DFT results

compound	space group	case	method	remark	result
CaNiGe	P4/nmm	-	r²SCAN	-	volume 19 Å³ per atom
Cd4ZnSe5	R3m	(11-20) surface, 6.3 Å film	optPBE-vdW	doubtful: it includes the strain energy of another functional's geometry	surface energy 0.4 J/m²
Nb3Se4	P63/m	Rh substituting for Nb, 1 in 12	r2SCAN+SOC	-	density of states within about 0.4 eV of the Fermi level 0.403 states/eV per atom
AsMnSe$_{4}$	-	Ti atom occupying a Mn lattice site (Ti$_\text{Mn}$) in a sheet, 25% Ti	PBEsol	-	work function 5.3 eV